Simulation summary

DFT-r2SCAN run on Ta4Pd8C (Cmmm) finished: cell volume per atom = 15.0 Å³ per atom
a search for surface states (r2SCAN) run on Ba2As2O7 (P-1) finished: theoretical energy depth to which empty surface states extend into the bandgap = 0.01 eV, theoretical extent of occupied surface states into the band gap = 0.21 eV, theoretical energy range of the band gap covered by surface states = 0.23 eV
r2SCAN+rVV10 run on lithium indium selenide LiInSe2 (No. 115) finished: calculated density = 4.52 g cm⁻³, decomposition energy ΔEd (compound minus competing phases) = -51 meV/atom, cohesive energy per atom = 3.44 eV per atom; vs observed: LiInSe2 (orthorhombic, Pna21): density 4.47 g/cm³
DFT-r2SCAN run on AgNiVO4 (P4122) (remark: the magnetic order is undecided) finished: largest site-resolved magnetic moment = 1.63 Bohr magnetons, μ0M = 0.29 T, E(lowest non-FM order) − E(FM) = 0.0 meV per magnetic atom
DFT-HSE06 run on delafossite AgAlO2 (No. 166) finished: net magnetic moment μ = 0.00 μB/atom
DFT-r2SCAN run on cesium scandium hafnium nitride CsSc3Hf2N6 (No. 164) finished: net magnetic moment μ = 0.00 μB/atom
DD-RSH-CAM run on MgC2 (P42/mnm) finished: theoretical bandgap = 4.83 eV
DFT-r2SCAN run on cobalt germanide Co5Ge (No. 189) finished: calculated density = 9.13 g cm⁻³, decomposition energy ΔEd (compound minus competing phases) = 65 meV/atom, cohesive energy per atom = 4.55 eV per atom, total density of states (TDOS) at EF = 0.86 per eV per atom
DFT-HSE06 run on barium titanium tin oxide Ba2TiSnO6 (No. 225) finished: net magnetic moment μ = 0.00 μB/atom
DFT-HSE06 run on Hf3Zr3O10Se2 (No. 7) finished: theoretical bandgap = 2.48 eV
DFT-r2SCAN run on CaFe2Si2 (I4/mmm), (103) surface finished: work function = 3.77 eV
DFT-r2SCAN run on CaAlSiBO6 (No. 5), (111) surface plane finished: surface energy γ = 1.14 J/m²